Simulation summary

formula	symmetry	method	result
N₆OSb₄	#58	B1WC	calculated smallest direct gap 2.400 eV
AsAu₂Ba₄P	#10	r2SCAN meta-GGA	formation energy per atom -1.08 eV/atom